{"compound": "Ag2CuNiIn4", "space_group": "P-6m2", "system": "1 + 1 superlattice", "method": "hybrid DFT (HSE06)", "remark": "doubtful: the k-mesh, or the interpolation on it, may be too coarse", "density of states within about 0.4 eV of the Fermi level [states/eV per atom]": 0.312}
{"compound": "Hf4AgHgN2", "space_group": "P-3m1", "system": "2 + 2 superlattice", "method": "OFR2", "density of states within about 0.4 eV of the Fermi level [states/eV per atom]": 0.430}
{"compound": "Hf₄Co₂NiPd", "space_group": "No. 25", "system": "(2+2) SL", "method": "DFT (LDA)", "density of states within about 0.4 eV of the Fermi level [states/eV per atom]": 0.734}
{"compound": "La₂ZrTiSiGe", "space_group": "No. 16", "system": "(2+2) SL", "method": "DFT (r2SCAN)", "density of states within about 0.4 eV of the Fermi level [states/eV per atom]": 1.120}
{"compound": "VZnAlGa", "space_group": "No. 119", "system": "(3+3) SL", "method": "DFT (r2SCAN)", "density of states within about 0.4 eV of the Fermi level [states/eV per atom]": 0.525}
{"compound": "CaMgCu2", "space_group": "P4/mmm", "method": "hybrid DFT (HSE06)", "density of states within about 0.4 eV of the Fermi level [states/eV per atom]": 0.330}
{"compound": "PdAu", "space_group": "No. 221", "system": "(1+1) SL", "method": "DFT (LDA)", "remark": "doubtful: the average over energy may be far from the value at the Fermi level itself, and can even change the other way", "density of states within about 0.4 eV of the Fermi level [states/eV per atom]": 0.768}
{"compound": "HfTaTe2Se2", "space_group": "Cm", "method": "vdW-DF3-opt1", "density of states within about 0.4 eV of the Fermi level [states/eV per atom]": 0.473}